{"formula": "rhombohedral NiB2SiO6", "sg": "R-3", "case": "bismuth substituting for nickel, 1 out of 7", "xc": "PBEsol", "substitution energy E_sub [eV]": 1.04}
{"formula": "orthorhombic B4AlSbP2As2", "sg": "Imm2", "xc": "r²SCAN", "remark": "doubtful: the cell and its end members may not have kept one structure", "excess enthalpy over a mechanical mixture of Imm2 B4AlP3As2 and Imm2 B4AlSb3As2 [meV per atom]": 27.52}
{"formula": "tetragonal SrNi2Si2N", "sg": "I4/mmm", "case": "(1 0 0) slab, slab thickness = 9.5 Å", "xc": "r²SCAN", "work function φ [eV]": 3.53}
{"formula": "monoclinic CsHSe", "sg": "P21/m", "case": "(1 0 0) slab, slab thickness = 9.5 Å", "xc": "mBEEF", "theoretical min. direct gap [eV]": 3.214}
{"formula": "SnI2O6F2", "case": "Cl substituting for O (site 1 of 3) in a sheet, 1 in 18", "xc": "HLE16", "theoretical widest DOS gap near the Fermi level E_F [eV]": 1.153, "theoretical occupied-unoccupied gap [eV]": 1.153}
{"formula": "orthorhombic intermetallic Ba2HgIn", "sg": "Immm", "xc": "r²SCAN", "density of states N(E) averaged over approximately E_F ± 0.4 eV [states/eV per atom]": 0.738, "Voigt–Reuss–Hill shear modulus [GPa]": 14.37, "Hill Young's modulus E_H [GPa]": 36.23, "c11 [GPa]": 46.73, "c12 [GPa]": 9.80, "c13 [GPa]": 18.68}
{"formula": "rhombohedral CaTlTeI", "sg": "R3m", "case": "nanosheet, 2 monolayers", "xc": "HSE06", "theoretical energy gap [eV]": 1.11}
{"formula": "orthorhombic Cs2Li3GaO4 (cesium lithium gallium oxide)", "sg": "Ibam", "case": "manganese substituting for lithium (site 2 of 2), 1 out of 12", "xc": "vdW-DF-cx", "remark": "doubtful: the moment doesn't fit the electron count, so bands are partly filled on this k-mesh", "total spin moment per cell [μ_B]": 4.111, "largest local spin magnetic moment μ_spin [μ_B]": 3.812}
{"formula": "tetragonal intermetallic La2Au3Zn4Ga", "sg": "P-4m2", "case": "neutral missing gold atom (4-fold site), 30 atoms per supercell", "xc": "r2SCAN+SOC", "density of states N(E) averaged over approximately E_F ± 0.4 eV [states/eV per atom]": 0.557}
{"formula": "rhombohedral intermetallic BaPt3", "sg": "R-3m", "case": "(11-20) slab, slab thickness = 6.8 Å", "xc": "PET-OMat-S (machine-learned potential)", "γ_surf [J m⁻²]": 1.16}
{"formula": "CrB-type VB", "sg": "Cmcm", "case": "(1 0 0) slab, slab thickness = 4.5 Å", "xc": "PBEsol", "theoretical energy gap [eV]": 0.00, "lab value": "bulk VB (Cmcm): band gap = 0 eV (metallic, no gap)"}
{"formula": "tetragonal intermetallic U2Ni2In", "sg": "P4/mbm", "xc": "r²SCAN", "remark": "doubtful", "atomic volume [A^3/atom]": 19.7}
{"formula": "orthorhombic intermetallic Fe8Pt3Ni", "sg": "Pmmm", "xc": "r²SCAN", "density of states N(E) averaged over approximately E_F ± 0.4 eV [states/eV per atom]": 0.649, "degree of spin polarisation around E_F [%]": -64.08, "largest local spin magnetic moment μ_spin [μ_B]": 3.179}
{"formula": "monoclinic Bi2SSeI2", "sg": "Pm", "case": "nanosheet, 3 monolayers", "xc": "HSE06+D3", "average distance from each atom to its closest neighbor [Å]": 2.872, "out-of-plane distance between the outermost atoms [Å]": 17.76, "average spacing between adjacent layers [Å]": 6.932}
{"formula": "tetragonal intermetallic Hf5Ru3", "sg": "P4/mmm", "case": "iridium substituting for ruthenium (site 1 of 2), 1 out of 12", "xc": "r2SCAN+SOC", "remark": "doubtful: it includes the strain energy of another functional's geometry", "substitution energy E_sub [eV]": -0.62}
{"formula": "monoclinic RbAgS3 (rubidium silver sulfide)", "sg": "C2/c", "case": "(0 0 1) slab, slab thickness = 7.0 Å", "xc": "HSE06", "CBM depth below vacuum [eV]": 2.17}
{"formula": "Zr5Si4", "sg": "P63/mcm", "case": "Ge substituting for Si (13-fold site), 1 in 16", "xc": "PBEsol", "substitution energy E_sub [eV]": -0.04}
{"formula": "monoclinic Fr4HgAs2 (francium mercury arsenide)", "sg": "C2/m", "xc": "r²SCAN", "atomic volume [A^3/atom]": 50.2}
{"formula": "tetragonal MgMnCu2S4 (magnesium manganese copper sulfide)", "sg": "I-42m", "case": "(1 0 0) slab, slab thickness = 5.3 Å", "xc": "HSE06", "VBM depth below vacuum [eV]": 5.79}
{"formula": "LaPdTl", "sg": "P31m", "case": "neutral N interstitial, 27-atom cell, from the pure elements", "xc": "PET-OMat-S (machine-learned potential)", "formation energy [eV]": -0.70}
{"formula": "orthorhombic intermetallic Mo2Pd10Cu3Ag", "sg": "Amm2", "xc": "HSE06", "density of states N(E) averaged over approximately E_F ± 0.4 eV [states/eV per atom]": 0.505}
{"formula": "AgCd2InS4", "sg": "I-42m", "case": "Pb substituting for In, 1 in 5", "xc": "r2SCAN+rVV10", "remark": "doubtful: the moment doesn't fit the electron count, so bands are partly filled on this k-mesh", "theoretical widest DOS gap near the Fermi level E_F [eV]": 0.513, "theoretical occupied-unoccupied gap [eV]": 0.000}
{"formula": "orthorhombic YAlN2 (yttrium aluminum nitride)", "sg": "Pna21", "case": "(0 1 0) slab, slab thickness = 7.0 Å", "xc": "r2SCAN+D3(BJ)-ATM", "CBM depth below vacuum [eV]": 1.64}
{"formula": "tetragonal GeSiO4", "sg": "P-421m", "case": "(0 0 1) slab, slab thickness = 5.6 Å", "xc": "revTPSS", "VBM depth below vacuum [eV]": 8.03}
{"formula": "CsHS", "sg": "I4/m", "xc": "HSE06", "atomic volume [A^3/atom]": 26.9}
{"formula": "tetragonal intermetallic RhAl8", "sg": "I4/mmm", "case": "(0 0 1) slab, slab thickness = 7.9 Å", "xc": "HSEsol", "remark": "doubtful", "density of states N(E) averaged over approximately E_F ± 0.2 eV [states/eV per atom]": 0.291}
{"formula": "DyAgSn", "sg": "P63mc", "xc": "BEEF-vdW", "remark": "doubtful", "density of states N(E) averaged over approximately E_F ± 0.2 eV [states/eV per atom]": 1.844}
{"formula": "triclinic Sb4In2Se7SCl2", "sg": "P1", "xc": "HSE06", "remark": "doubtful: it includes the strain energy of another functional's geometry", "excess enthalpy over a mechanical mixture of C2/m Sb2InSe4Cl and C2/m Sb2InS4Cl [meV per atom]": 13.34}
{"formula": "orthorhombic intermetallic Sc2NiIn2Sn4", "sg": "Cmmm", "xc": "PET-MAD-S 1.6 (machine-learned potential)", "atomic volume [A^3/atom]": 22.1}
{"formula": "orthorhombic intermetallic MoAl2", "sg": "Cmcm", "xc": "PBEsol", "density of states N(E) averaged over approximately E_F ± 0.2 eV [states/eV per atom]": 0.299, "Voigt–Reuss–Hill shear modulus [GPa]": 103.6, "Hill Young's modulus E_H [GPa]": 254.4, "polycrystalline Poisson's ratio ν (Hill average)": 0.228, "longitudinal sound velocity v_l (polycrystalline) [km s⁻¹]": 7.268, "polycrystalline shear wave velocity [km s⁻¹]": 4.313}
{"formula": "cubic Ta4NiPt3Si4 (tantalum nickel platinum silicide)", "sg": "P-43m", "xc": "PBEsol+DMFT", "theoretical energy gap [eV]": 0.00}
{"formula": "hexagonal TiSe (titanium selenide)", "sg": "P-6m2", "xc": "HISS", "density of states N(E) averaged over approximately E_F ± 0.2 eV [states/eV per atom]": 0.114}